Calculations on an In atom (bonded to 5 O at 2.04 to 2.14 Å) in low-density a-InGaZnO4 model with ρ = 5.24 g·cm⁻³ (defect-free, quenched sample 4) with HSE06 on r2SCAN geometries (remark: such values missed their lab check, which had only other elements; a learned potential made the glass) yield a ¹¹⁵In NQCC (C_Q) of 225 MHz.